Task: estimate the r²SCAN+rVV10 result for the reaction OH* + MeSO3H → O3SMe* + H2O (surface group's replacement) on hydroxylated hexagonal-phase La2O3 (0001) (OH coverage = 10.0 nm⁻²) (1.20 nm² surface cell) (remark: the product isn't quite the equation's).
Answer: length of the newly formed La-O bond in the product 2.67 Å

Task: estimate the transition-state theory on rev-vdW-DF2//r²SCAN+rVV10 result for the reaction O-[C4H12NSi]* + Hf(NMe2)4 → O-Hf(NMe2)3* + [C4H12NSi]NMe2* (Hf(NMe2)4 = tetrakis(dimethylamido)hafnium) at a full inhibitor layer of bis(dimethylamino)dimethylsilane (bound by SiMe2(NMe2)2 + H* → SiC4H12N* + C2H7N; 2.0 per nm²) on a-TiO2 (4.1 OH/nm²) (10 Pa gas pressure, 1.46 nm² cell) (remark: not checked against measurements; from a constrained structure, not a true saddle; one patch of a glass that a learned potential made; the true top may be higher; with estimated vibrations).
Answer: decadic logarithm of the rate coefficient in s⁻¹ for reaction out of the adsorbed state at 250 °C -2.0

Q: What does harmonic transition-state theory on optB88-vdW//rev-vdW-DF2 give for the surface step Ta(CH3O)* + H* → Ta* + CH3OH* over Si-terminated TaSi2(10-12) (remark: the same calculation in rev-vdW-DF2 missed its lab check on barriers; the saddle is only one stage's, and another may be higher; DFT didn't follow the whole path)?
A: The log₁₀(k1/s⁻¹), forward step, per site with θ = 1 for each adsorbed reactant, T = 200 °C is -13.3, the log₁₀(k1/s⁻¹), forward step, per site with θ = 1 for each adsorbed reactant, T = 300 °C is -8.8, the log₁₀(k1/s⁻¹), forward step, per site with θ = 1 for each adsorbed reactant, T = 400 °C is -5.6 and the log10 of the backward rate constant in site⁻¹ s⁻¹ at 300 °C and unit coverages is 12.2.

Task: estimate the r²SCAN + a Boltzmann size-effect model result for AuAl in P2_1/m (J ⟂ [010] within the (101) surface plane, single crystal, Fuchs-Sondheimer-type diffuse surfaces with p = 0) (remark: not checked against measurements; its bulk resistivity comes from a calculation that missed its lab check).
Answer: resistivity at 295 K for a film thickness of 5 nm 32.5 uOhm cm, resistivity at 295 K for a film thickness of 10 nm 23.1 uOhm cm and resistivity at 295 K for a film thickness of 20 nm 17.8 uOhm cm

Task: estimate the r²SCAN result for S on O's site in monoclinic HfO2 in P21/c (on the O site with 3 Hf neighbours at a mean 2.08 Å, net spin 1 μB at charge +3 and 0 μB at charge +2) (remark: it has rearranged away from the named sites; one charge is never the lowest (negative U); such energies were too low in their lab check).
Answer: vertical PL energy, conduction band electron captured by the defect at q = +3 3.13 eV

Task: estimate the GGA-PBEsol result for Li2AgSn in Fm-3m (r2SCAN structure) (remark: the lattice has imaginary phonons at 295 K in one or more functionals).
Answer: ρ₀ × λ, isotropic constant electron mean free path 10.2 ×10⁻¹⁶ Ω m²

Q: What does LDA give for wurtzite AlN containing 16.7 at.% lutetium relative to total cations ((0001) layer biaxially strained by -2%, one quasi-random Al40Lu8N48 structure, one polar domain) (remark: not checked against measurements)?
A: The second-order elastic constant C11 is 351 GPa, the second-order elastic constant C12 is 165 GPa, the second-order elastic constant C13 is 133 GPa, the second-order elastic constant C33 is 328 GPa and the second-order elastic constant C44 is 86 GPa.

Q: What does CCSD(T)//ωB97X-D3(BJ) give for the gas-phase dissociative electron attachment e⁻ + MnF4 → MnF3⁻ + F (remark: not checked against measurements; a large triples correction)?
A: The 0 K thermochemical limit for the reaction is -1.28 eV.

Q: What does harmonic transition-state theory on optB88-vdW//rev-vdW-DF2 give for the reaction MoO2I2* + B* → MoO2I* + BI* on the Mo(321) surface (remark: the same calculation in rev-vdW-DF2 missed its lab check on barriers; only an estimate, as no saddle converged)?
A: The log₁₀(k1/s⁻¹), forward step, per site with θ = 1 for each adsorbed reactant, T = 200 °C is -0.7, the log₁₀(k1/s⁻¹), forward step, per site with θ = 1 for each adsorbed reactant, T = 300 °C is 1.8 and the log₁₀(k1/s⁻¹), forward step, per site with θ = 1 for each adsorbed reactant, T = 400 °C is 3.5.

Task: estimate the r²SCAN+rVV10 result for Ti adatom on a free-standing 1T-TiS2 monolayer with a nearest-neighbour S divacancy across the layer, one vacancy in the top and one in the bottom face (at its landing site).
Answer: Bader partial charge of titanium 1.32 e, μ_Ti (Hirshfeld) 0.97 μB, total spin moment of the cell 4 μB, shortest Ti–S interatomic distance 2.32 Å and shortest Ti-Ti distance 2.78 Å

Q: What does ωB97M-V/SMD//B3LYP-D4 give for the aqueous cleavage of the In-O bond of In(OH)2(H2O)-OIn(OH)2(H2O) (a cluster model of In2O3) by oxalic acid (3 extra explicit H2O, [etchant] = 1 M, incoming ligand coordinates to the metal first) (remark: this method missed its lab check; no saddle was found, so a constrained structure stands in for it; includes the metal's uptake of water; the metal may hold too few waters; forms with a further bridge, which can be much lower, were left out)?
A: The ΔEel of the In–O bond-breaking transition state TS3 vs. separated reactants is -170.9 kJ mol⁻¹.

Q: What does LAK on r²SCAN geometries give for an O atom (bonded to 4 In at 2.08 to 2.60 Å) in a-InGaZnO (In:Ga:Zn = 2:1:1) (melt-quench model no. 7, without defects) (remark: such values missed their lab check; a learned potential made the glass)?
A: The ¹⁷O quadrupole coupling C_Q (eQV_zz/h) is 3.44 MHz.

Task: estimate the PBEsol on HSE06 geometries result for the Fe interstitial in gallium nitride (charge +1, spin 3/2, about C3v symmetry, nucleus: N with 4 Ga at 1.95 to 2.00 Å, 2.47 Å from the atom with the most spin, mean of 3 alike).
Answer: isotropic ¹⁴N hfcc 6.31 MHz, ¹⁴N anisotropic hyperfine constant b (A∥ = a + 2b) 0.90 MHz, ¹⁴N quadrupole coupling constant e²qQ/h -0.36 MHz and N↑ − N↓ in the atom's Voronoi cell 0.040 electrons

Q: What does LDA on PBEsol geometries give for randomly placed Si atoms on Ni sites in Ni2Si in Pnma (3.1 per 100 lattice sites, or 5% of the Ni sites)?
A: The DOS at EF is 0.44 states/(eV atom).

Task: estimate the PBE0-D3(BJ)//ωB97X-D3(BJ) result for the gas-phase dissociative ionization e⁻ + SiCl2(PMe3) → SiCl2⁺ + PMe3 + 2 e⁻ (remark: not checked against measurements).
Answer: 0 K thermochemical limit for the reaction 10.75 eV

Task: estimate the RPBE//rev-vdW-DF2 result for the reaction Ru(CH2CHCH2)2(cod)* + O* → Ru(CH2CHCH2)(CH2CHCH)(cod)* + OH* on Ru(0001) (cod: 1,5-cyclooctadiene) (remark: a lower path, on which other bonds change too, may exist).
Answer: activation barrier from reactants adsorbed at infinite separation 1.25 eV

Task: estimate the ωB97X-D3(BJ) result for the Al(CH3)2Cl···HN(CH3)2 reactant complex on the gas-phase protonolysis pathway to Al(N(CH3)2)(CH3)2 + HCl (singlet spin state).
Answer: separation of the hydrogen and chlorine atoms between which the reaction forms a bond 3.00 Å and bond order (Mayer) of the H–Cl bond formed on going from reactants to products 0.00

Task: estimate the r²SCAN+rVV10 result for a shorted capacitor of tetragonal (P4mm) BaTiO3 (001) between RuO2-ended SrRuO3(001) electrodes (17 cation planes thick, ending in BaO, cubic perovskite SrRuO3 strained to fit the film, abrupt single-domain model, with Sr in place of all the outermost cations at its top interface) (remark: not checked against measurements; sensitive to spin; such voltages were far off in lab checks, mostly with the wrong sign).
Answer: built-in potential at zero displacement field (top minus bottom electron barrier) 0.05 V

Q: What does LAK on r²SCAN geometries give for a Ga atom (bonded to 5 O at 1.90 to 1.98 Å) in amorphous In-Ga oxide (In:Ga = 1:5) (defect-free, quenched sample 1) (remark: such values missed their lab check; a learned potential made the glass)?
A: The ⁷¹Ga quadrupole coupling constant (C_Q) is 13.7 MHz.

Q: What does HSE06 band edges on the r²SCAN+rVV10 line-up give for a shorted capacitor of wurtzite Al0.67Sc0.33N (0001) on Ti-ended TiN(111) and under Al(111) (8 cation planes thick, ordered alloy with zigzag chains of the rarer cation, rock-salt TiN and fcc Al strained to fit the film, abrupt single-domain model, polarized away from the top interface) (remark: this method missed its lab check; the bottom electrode is strained by up to 5.6%; an electrode reconstructed)?
A: The Φn (P pointing away from the interface) is 1.48 eV, the electron barrier height for polarization directed toward the interface is 2.16 eV, the p-type Schottky barrier with polarisation pointing away from the interface is 2.89 eV and the φBp at the interface where P points from the film into the electrode is 2.20 eV.

Q: What does ωB97X-D3(BJ) give for gaseous FeO⁺ (sextet, cation of: iron monoxide)?
A: The d(Fe–O) is 1.623 Å.

Q: What does rev-vdW-DF2//r²SCAN+rVV10 give for the reaction GeCl4 → GeCl3* + Cl* on clean p(2×2)-reconstructed Si0.5Ge0.5(100) surface with asymmetric dimers (1.22 nm² supercell) (remark: r2SCAN+rVV10 missed its lab check on barriers; a lower path may exist; one random arrangement of the alloy)?
A: The activation barrier from the adsorbed state is 0.18 eV and the transition-state energy relative to the separated reactants is -0.27 eV.

Q: What does r²SCAN+rVV10 give for substitutional F on the S site in freestanding 1T-SnS2 monolayer (remark: a carrier spreads over the cell; such values missed their lab check)?
A: The acceptor level (0/-1) above Ev is 2.21 eV, the acceptor level (0/-1) below Ec is -0.26 eV and the charge-state transition energy E(0/-1) on the absolute vacuum scale is -4.90 eV.

Task: estimate the optB88-vdW//r²SCAN+rVV10 result for the reaction MoOF4 → MoOF3* + F* at a full inhibitor layer of acetylacetone (enol) (bound by Hacac + NH2* → C5H7O2* + NH3; 3.4 per nm²), less one molecule per cell, on amorphous Si3N4 with surface densities of 4.3 NH2 and 4.3 NH per nm² (1.16 nm² supercell) (remark: not checked against measurements; an unconfirmed saddle; its edge-sharing tetrahedra may be unusually reactive; one patch of a glass that a learned potential made; other bonds change too; the slab has a lower form).
Answer: transition-state energy relative to the separated reactants 0.67 eV, activation barrier from the adsorbed state 1.94 eV and shift of the transition-state energy by the inhibitor, inhibited less uninhibited surface, each at its best site 1.10 eV

Q: What does r²SCAN+rVV10 give for polar Pca21 HfO2 containing 6.25 Al atoms per 100 cation sites and 1.56 compensating vacancies per 100 O sites (dopants successively filling adjacent cation sheets normal to [001]) (zero stress, Hf30Al2O63 supercell, homogeneous switching with the polar and spacer layers exchanging roles) (remark: not checked against measurements)?
A: The E_reversed − E_initial (dopants fixed in place) is 25.4 meV per formula unit and the Ps = ΔP/2 along the c axis is 47.3 μC cm⁻².

Task: estimate the RPBE//rev-vdW-DF2 result for SiH3CH2CHCH2 on the Ni/Si-terminated NiSi(010) surface (b < a < c setting) (remark: the same calculation in rev-vdW-DF2 missed its lab check).
Answer: adsorption energy (negative values indicate binding) -1.39 eV and reaction energy to form it from the gases CH4, SiH4 and H2 1.98 eV

Task: estimate the r²SCAN result for rhodium in Fm-3m (uniaxial tension along [100] superimposed on a constant hydrostatic pressure of 8 GPa, other stress components relaxed, stress and strain relative to the hydrostatic state) (remark: run without spin, though a magnetic state lies lower at the highest stress; past the first instability in r2SCAN).
Answer: strain enthalpy at 12.5% tensile strain 191.2 meV/atom, strain enthalpy at 15% tensile strain 259.6 meV/atom, strain enthalpy at 17.5% tensile strain 330.9 meV/atom, strain enthalpy at 20% tensile strain 403.9 meV/atom, strain enthalpy at 22.5% tensile strain 478.4 meV/atom and strain enthalpy at 25% tensile strain 554.3 meV/atom

Q: What does GGA-PBEsol give for interstitial H at the L1_2 Al3Sc Σ5 (310)[001] symmetric tilt grain boundary (solute concentration per unit boundary area: 0.95 nm⁻²) (remark: not checked against measurements)?
A: The segregation energy from the same sort of site in bulk Al3Sc (negative if bound) at the most stable site is -0.71 eV.

Q: What does RPBE//rev-vdW-DF2 give for the SiClOH* ⟶ SiOH* + Cl* dissociation on the mixed Ru/Si-terminated (110) facet of RuSi (CsCl type)?
A: The transition-state energy relative to the adsorbed reactant is 0.68 eV.

Task: estimate the PBE0-D3(BJ)//ωB97X-D3(BJ) result for the dissociative (e,2e) reaction of gas-phase SeOBr2 leading to neutral SeBr2 and the O⁺ ion (remark: not checked against measurements).
Answer: 0 K thermochemical limit for the reaction 17.35 eV

Q: What does PBE0-D3(BJ)//ωB97X-D3(BJ) give for the gas-phase ion-pair formation e⁻ + BF2(OH) → BF(OH)⁺ + F⁻ + e⁻ (remark: not checked against measurements)?
A: The 0 K thermochemical limit for the reaction is 11.55 eV.

Task: estimate the PBEsol + defect scattering theory result for Al8Mo3 in C2/m (β = 101°) (remark: not checked against measurements; only the initial slope, as a whole at.% may add far less; may not be converged with the cell's size).
Answer: residual resistivity per at.% of excess Mo (dilute limit, with Mo on Al's site as the compensating defect, at the 4i Al site whose nearest neighbor is Al at 2.68 Å) 17100 μΩ cm